Simulation summary

phonons alone in r²SCAN, at 300 K predicts that AuCdSn (F-43m) has a r2SCAN electron mean free path at room temperature of 15.2 nm.
r²SCAN+rVV10 predicts that tristrontium aluminate (I4/mmm) has an average volume per atom of 13 A^3/atom.
vdW-DF3-opt2, for its lowest face gives KTa$_2$Te$_4$ (C2/m) an E$_{surf}$ of 0.29 J/m² and a WF of 2.20 eV.
r2SCAN predicts that Ca$_4$Pd$_3$ (I-43d) (treated as non-magnetic) has an average volume per atom of 25 A^3/atom.